First-principles data

| Formula | Space group | Method | Volume per atom [Å3/atom] |
|---|---|---|---|
| Zr$_3$B$_4$ | Immm | r2SCAN meta-GGA | 12.1 |
| Co3WN5 | P3m1 | r2SCAN meta-GGA | 10.2 |